DFT results

Crystal, Case, Functional, Remark, Result
α-cristobalite SiO2 (101) with silanol number αOH = 4.9 nm⁻² (single silanols), "C atom (in C12H14Hf; bonded to 3 H and C; one of 2 alike) of the adsorbed product of the step O-Hf(MeCp)2(OMe)* + H → O-Hf(MeCp)2* + MeOH (earlier: Hf(MeCp)2Me(OMe) binds at O-H and loses Me as CH4), coverage 0.61 per nm²", PBEsol ΔSCF on r2SCAN+rVV10 geometries, not checked against measurements; the product may have lower forms, core-level C 1s binding-energy shift (relative to C bonded to 3 H and C in gaseous Hf(MeCp)2Me(OMe)) -0.34 eV
hydroxylated (-111) surface of monoclinic HfO2 with 2.3 terminal and 2.3 bridging OH groups per nm², "C atom (bonded to H and 2 C; one of 5 alike) of intact adsorbed PhSH, coverage 0.76 per nm²", r2SCAN ΔSCF on r2SCAN+rVV10 geometries, not checked against measurements, "core-level C 1s binding-energy shift (relative to C bonded to H and 2 C in gaseous PhSH, a mean over 5 such atoms) -0.53 eV; initial-state part of the C 1s shift (relative to C bonded to H and 2 C in gaseous PhSH, a mean over 5 such atoms) 0.42 eV; final-state (screening) part of the C 1s shift (relative to C bonded to H and 2 C in gaseous PhSH, a mean over 5 such atoms) -0.95 eV"
β-Si3N4(0001) with 6.0 F and 6.0 NH per nm², "C atom (bonded to 3 H and C; one of 2 alike) of intact adsorbed AlMe2(OiPr), coverage 0.67 per nm²", HSE06 ΔSCF on r2SCAN+rVV10 geometries, "not checked against measurements; at best metastable, as a reacted form is lower", C 1s BE shift from gas-phase Al(CH3)2(OiPr) (reference atom: C bonded to 3 H and C) -0.78 eV
"F/Si(100)-(2×1) (1 ML, one F per dimer atom)", "C atom (in C6H16NSi; bonded to H, N and 2 C; one of 2 alike) of reacted SiH3(NiPr2) (split into C6H16FNSi (with F from the slab, with no bond to the surface) and H (on Si)), coverage 0.85 per nm²", r2SCAN ΔSCF on r2SCAN+rVV10 geometries, not checked against measurements; other products may be lower, "core-level C 1s binding-energy shift (relative to C bonded to H, N and 2 C in gaseous SiH3(NiPr2)) -0.05 eV; initial-state part of the C 1s shift (relative to C bonded to H, N and 2 C in gaseous SiH3(NiPr2)) 0.96 eV; final-state (screening) part of the C 1s shift (relative to C bonded to H, N and 2 C in gaseous SiH3(NiPr2)) -1.01 eV"
"α-Al2O3 (0001) (hydroxylated, bridging OH: 15.3 nm⁻²)", "C atom (in a molecule with no bond to the surface; bonded to 2 H, O and C; one of 4 alike) of intact adsorbed Si(OEt)4, coverage 0.73 per nm²", HSE06 ΔSCF on r2SCAN+rVV10 geometries, not checked against measurements, "C 1s core-electron binding-energy shift referenced to the C with 2 H, O and C neighbours in gas-phase tetraethoxysilane -0.84 eV"
SiO2/4H-SiC(1-100) stack, C atom (bonded to 1 C at 1.51 Å and 3 Si at 1.94 to 1.98 Å; bonded to the added C; 1.1 Å into the 4H-SiC from the interface) at interstitial C (charge +1; spin moment 1 μB; 0.9 Å into the 4H-SiC from the interface) in a stack, PBEsol ΔSCF on HSE06 geometries, atoms' shifts narrowly missed their lab check; one small model of the interface; the mean of any spin-split line; includes a wider rearrangement of the stack; atoms move off their sites, C 1s binding energy shift with respect to the average in the interior of defect-free 4H-SiC 1.52 eV